Simulation summary

orthorhombic Au2V in No. 63, (010) biaxial strain, ε = +3.6% by optB86b-vdW → magnetic moment per atom 0.00 μ_B/atom
trigonal Ca2MnS3 in No. 164 by LDA+U (remark: not the ground state) → magnetic moment per atom 0.83 μ_B/atom
MnLi2SiTe4 in I-42m by r2SCANh → magnetic moment per atom 0.62 μ_B/atom
cubic CrO6PbSnSr in No. 216 by GAM → magnetic moment per atom 0.20 μ_B/atom
triclinic C32H22CuN8O4S4 in No. 1, external pressure of 4 GPa by B1WC → magnetic moment per atom 0.01 μ_B/atom
rhombohedral CrHf3N8Sc3 in No. 166 by GGA-PBEsol → magnetic moment per atom 0.15 μ_B/atom
tetragonal CuFeRbTe2 in No. 119 by MS-PBEl (remark: not the ground state) → magnetic moment per atom 0.79 μ_B/atom
orthorhombic Fe3Mn2Sn3 in No. 47, cell parameters taken from Mn2Fe3Ga3 by GGA-PBEsol → magnetic moment per atom 1.06 μ_B/atom